Calculated properties

At the PBEsol (partly with r2SCAN force constants) + T-matrix and Boltzmann transport level, Cr on C's site in 3C-SiC (space group F-43m) (charge +2, 2 unpaired electrons, Cr relaxed off the site, like an interstitial beside a vacancy, no free-carrier scattering, 1e20 defects/cm³) (remark: the same calculation in r2SCAN missed its lab check on dopants that give free carriers; leaves out scattering by the defect's spin or reorientation; may not be converged in the phonon mesh; from a small supercell, whose images affect the defect strongly; the force constants are rough; sensitive to a small gap between the defect's levels) shows a κ_lat at 300 K with the defects modeled as pure mass disorder of 270 W m-1 K-1.